First-principles data

Compound	Case	Method	Remark	ΔE per added molecule (3.54 → 4.04 molecules/nm², ΔE < 0 favorable) [eV]	ΔE per added molecule (4.04 → 4.72 molecules/nm², ΔE < 0 favorable) [eV]
(110) face of bare tungsten	ordered monolayer of the alkyne C20H38 (R-C≡CH → RCC* + ½ H2, R = octadecyl)	r2SCAN+rVV10 on rev-vdW-DF2 geometries	not checked against measurements; a small difference, which magnifies errors	-3.8	-6.0